crystal & space group & case & functional & remark & result \\
\hline
Nd$_{2}$N & R$\bar{3}$m & - & r²SCAN+rVV10 & 4f moments left out & magnetic moment per atom 0.2 μ_B/atom \\
InSiS3 & P-31m & - & r2SCAN & - & conduction-band density of states effective mass 0.26 m0; density of states effective mass of holes m$_{dh}$ 5.24 m0; smallest splitting between the lowest and next conduction bands near the conduction band minimum 0.80 eV; electron effective mass in the lightest direction 0.24 m0; electron effective mass in the heaviest direction 0.31 m0; energy separation between the CBM and the opposite-spin conduction band edge 0.00 eV \\
K2ZnSnTe4 & I-42m & (110) surface & r2SCAN & may be polar & surface energy σ 0.6 J/m2 \\
ordered BaZr$_{0.125}$Ti$_{0.875}$O$_{3}$ & I4mm & - & HSE06 & - & theoretical energy band gap 3.4 eV \\